First-principles data

The band of the scissor of SiH2 bonded to C and Si (one mode per cell) at the reacting site after the step SiH3CH3(g) → SiH2CH3* + H* (at two bonded surface atoms (bare Si and bare Si)) on otherwise H-terminated Si(110) (lateral cell size 1.3 nm²) was studied in r²SCAN+rVV10 (remark: not checked against measurements; this method's intensities are noisy on Si and Ge, and weak ones by twofold or more; the product may have lower forms), where its I$_{IR}$ per cell (E ⊥ surface) equals 0.0 km/mol.
Within rev-vdW-DF2, the band of the bend of OH bonded to two Al (the 4th highest in wavenumber of 5 such; one mode per cell) at the reacting site after the step O-H* + MoCl5 → O-MoCl4* + HCl on hydroxylated α-Al2O3(0001), with 15.3 bridging OH per nm² (1.4 nm² cell) (remark: not checked against measurements; the product may have lower forms) is found to have an I$_{IR}$ per cell (E ⊥ surface) of 20 km/mol.
Within r²SCAN+rVV10, the band of the wag of NH2 bonded to Hf and Si (mixed with the Si-N stretch of NH2 bonded to Hf and Si; the lower in wavenumber of 2 such; one mode per cell) at the reacting site after the step N-H* + Hf(OMe)4 → N-Hf(OMe)3* + MeOH on NH$_{2}$/NH-terminated β-Si$_{3}$N$_{4}$(0001) (6.0 NH$_{2}$ nm⁻², 6.0 NH nm⁻²) (lateral cell size 1.5 nm²) (remark: not checked against measurements; the product may have lower forms) is found to have an I$_{IR}$ per cell (E ⊥ surface) of 8.3 km/mol.
Within PBEsol, the band of the O-H stretch of OH bonded to Si (2 modes per cell) at the reacting site before the step O-H* + Si2Cl6 → O-Si(SiCl3)Cl2* + HCl (SiCl3 = trichlorosilyl) on a-SiO$_{2}$ (4.1 OH/nm²) (lateral cell size 1.5 nm²) (remark: not checked against measurements; one small patch, and a learned potential made the glass) is found to have an I$_{IR}$ per cell (E ⊥ surface) of 67 km/mol.
The band of the symmetric Hf-Cl stretch of Cl bonded to Hf (one mode per cell) at the reacting site after the step C-H* + HfCl4 → C-HfCl3* + HCl on diamond(111), with one H on each top C atom (0.9 nm² cell) was studied in PBEsol (remark: not checked against measurements; the product may have lower forms; less sure, as it couples to atoms that were held), where its I$_{IR}$ per cell (E ⊥ surface) equals 17 km/mol.
The band of the umbrella of CH3 bonded to N (mixed with the antisymmetric deformation of CH3 bonded to N; the lower in wavenumber of 2 such; one mode per cell) at the reacting site after the step SiMe3(NMe2) → SiMe3* + NMe2* on bare AlN(10-10) (lateral cell size 0.9 nm²) was studied in r²SCAN+rVV10 (remark: not checked against measurements; the product may have lower forms), where its I$_{IR}$ per cell (E ⊥ surface) equals 0.3 km/mol.
Within PBEsol, the band of the Hf-N stretch of N bonded to two C and Hf (mixed with the rock of CH3 bonded to C; rock of CH3 bonded to N; the highest in wavenumber of 3 such; one mode per cell) at the reacting site after the step O-H* + Hf(NEtMe)4 → O-Hf(NEtMe)3* + HNEtMe on Ge(100)-(2×1), with one OH and one H on each dimer, and every OH on the same side of the row (1.3 nm² cell) (remark: not checked against measurements; the product may have lower forms; rough, from few k-points) is found to have an integrated IR absorption intensity per cell, summed over both in-plane polarisations of 40 km/mol.
The band of the antisymmetric Hf-O stretch of O bonded to two Hf (mixed with the antisymmetric Hf-O stretch of O bonded to three Hf; one mode per cell) at the reacting site after the step (O)2HfCl2* + H2O → (O)2HfCl(OH)* + HCl (earlier: HfCl4 binds at O-H and loses Cl as HCl, then the grafted group loses Cl as HCl to another O-H) on hydroxylated ($\bar{1}$11) surface of monoclinic HfO$_{2}$ with 2.3 terminal OH/nm² and 2.3 bridging OH/nm² (lateral cell size 1.3 nm²) was studied in r²SCAN+rVV10 (remark: not checked against measurements; the product may have lower forms), where its I$_{IR}$ per cell (E ⊥ surface) equals 0.4 km/mol.
The band of the O-H stretch of hydrogen-bonded OH bonded to two Ga (the 2nd highest in wavenumber of 4 such; 2 modes per cell) on hydroxylated β-Ga2O3(010), with 5.8 terminal OH and 5.8 bridging OH per nm² (1.4 nm² cell) was studied in PBEsol (remark: not checked against measurements), where its I$_{IR}$ per cell (E ⊥ surface) equals 150 km/mol.
The band of the umbrella of GeH3 bonded to Si (one mode per cell) at the reacting site after the step GeH4(g) → GeH3* + H* (at the two atoms of one dimer (bare Si and bare Si)) on clean Si0.25Ge0.75(001)-2×1 (lateral cell size 2.5 nm²) was studied in rev-vdW-DF2 (remark: not checked against measurements; the product may have lower forms), where its I$_{IR}$ per cell (E ⊥ surface) equals 86 km/mol.
Within rev-vdW-DF2, the band of the torsion of CH3 bonded to Si (mixed with the motion of the slab's own bonds; 2 modes per cell) at the reacting site after the step O-H* + SiMe3(NMe2) → O-SiMe3* + HNMe2 on hydroxylated MgO(111), with 13.1 bridging OH per nm² (lateral cell size 0.9 nm²) (remark: not checked against measurements; the product may have lower forms; less sure, as it couples to atoms that were held) is found to have an I$_{IR}$ per cell (E ⊥ surface) of 0.0 km/mol.